Calculated properties

At the DFT (PBE) level, Co1 Li2 Mn1 P2 (space group P-4m2) (biaxial ε_∥ = -1%, (001) plane) shows a minimum optical phonon frequency ω_min at the Γ point (imaginary modes negative) of 234.4 1/cm.
At the DFT-LDA level, C2 Hf1 Si1 (space group R3m) (shear strain of +2.25% between the [11-20] and [1-100] directions) shows a minimum optical phonon frequency ω_min at the Γ point (imaginary modes negative) of 122.8 1/cm.
At the SevenNet-0 (machine-learned potential) level, Nb4BCP2 (space group P-3m1) shows a minimum optical phonon frequency ω_min at the Γ point (imaginary modes negative) of 86.97 1/cm.
At the DFT (PBEsol) level, Mg4 Se1 Te3 (space group P-4m2) shows a minimum optical phonon frequency ω_min at the Γ point (imaginary modes negative) of 42.53 1/cm.
At the DFT-LDA level, a 2D form of potassium iodide shows a minimum optical phonon frequency ω_min at the Γ point (imaginary modes negative) of 24.99 1/cm.
According to DFT-LDA, AgF (space group Pm-3m) (+2% biaxial strain in the (001) plane) has a minimum optical phonon frequency ω_min at the Γ point (imaginary modes negative) of 153.8 1/cm.
According to DFT (PBEsol), a 2D form of molybdenum diselenide has a minimum optical phonon frequency ω_min at the Γ point (imaginary modes negative) of 167.9 1/cm.
At the DFT (PBE) level, Ni1 Pt2 Ru1 (space group P4/mmm) shows a minimum optical phonon frequency ω_min at the Γ point (imaginary modes negative) of 108.5 1/cm.
According to DFT-LDA, phosphorus (space group Cmce) (0.5 GPa) has a minimum optical phonon frequency ω_min at the Γ point (imaginary modes negative) of 77.42 1/cm.
At the GFN1-xTB (tight binding) level, Co2 Ni1 Pt1 Si4 (space group Pm) (remark: doubtful: it relaxed to a cell whose proportions differ from the given one's by over 8%) shows a minimum optical phonon frequency ω_min at the Γ point (imaginary modes negative) of 84.91 1/cm.
According to DFT (PBE), C1 O8 Si3 (space group C2/m) has a minimum optical phonon frequency ω_min at the Γ point (imaginary modes negative) of -431.0 1/cm and an orientationally averaged electronic relative permittivity ε_r,∞ of 4.269.
At the MACE-MPA-0 (machine-learned potential) level, half-Heusler TiCoSb (space group F-43m) (at 4 GPa) shows a minimum optical phonon frequency ω_min at the Γ point (imaginary modes negative) of 209.6 1/cm.
At the PET-MAD-S 1.6 (machine-learned potential) level, nickel diantimonide (space group Pnnm) (+1.6% equibiaxial strain in (010), other strain components zero) shows a minimum optical phonon frequency ω_min at the Γ point (imaginary modes negative) of 80.48 1/cm.
At the DFT (PBEsol) level, La1 Lu1 O6 Sc2 (space group R3) shows a minimum optical phonon frequency ω_min at the Γ point (imaginary modes negative) of 111.8 1/cm.
According to MACE-MPA-0 (machine-learned potential), C2 Ge1 Si2 Sn1 (space group Imm2) (remark: doubtful: it relaxed to a cell whose proportions differ from the given one's by over 8%) has a minimum optical phonon frequency ω_min at the Γ point (imaginary modes negative) of 76.26 1/cm.
According to DFT (PBEsol), Au2 Ba1 (space group P6/mmm) has a minimum optical phonon frequency ω_min at the Γ point (imaginary modes negative) of 50.35 1/cm.
At the DFT (PBEsol) level, Sn2GeSiO8 (space group Cmmm) shows a minimum optical phonon frequency ω_min at the Γ point (imaginary modes negative) of 120.5 1/cm, an orientationally averaged electronic relative permittivity ε_r,∞ of 4.358 and a direction-averaged n(0) of 2.088.
According to DFT (PBEsol), tungsten dioxide (space group P42/mnm) (same cell size and shape as PbO2) has a minimum optical phonon frequency ω_min at the Γ point (imaginary modes negative) of -381.6 1/cm.
At the WC level, Ca1 Li1 Sb1 (space group P4/nmm) (+3% equibiaxial strain in (001), other strain components zero) shows a minimum optical phonon frequency ω_min at the Γ point (imaginary modes negative) of 75.46 1/cm.
According to DFT (PBE), N4 Ti1 Zr3 (space group P4/mmm) (biaxial ε_∥ = +0.75%, (001) plane) has a minimum optical phonon frequency ω_min at the Γ point (imaginary modes negative) of 136.5 1/cm.
At the rVV10 level, alpha-CoI2 (space group P-3m1) (remark: not the ground state) shows a minimum optical phonon frequency ω_min at the Γ point (imaginary modes negative) of 63.48 1/cm.
According to DFT (PBE), A7 antimony (biaxial ε_∥ = -1%, (0001) plane) has a minimum optical phonon frequency ω_min at the Γ point (imaginary modes negative) of 117.8 1/cm.
At the MACE-MPA-0 (machine-learned potential) level, C4 Pb1 Si3 (space group P3m1) (+0.75% [11-20] uniaxial strain) shows a minimum optical phonon frequency ω_min at the Γ point (imaginary modes negative) of 90.36 1/cm.
At the r2SCAN meta-GGA level, Ge3Si5 (space group Amm2) (+4.5% biaxial strain in the (001) plane) shows a minimum optical phonon frequency ω_min at the Γ point (imaginary modes negative) of 87.67 1/cm.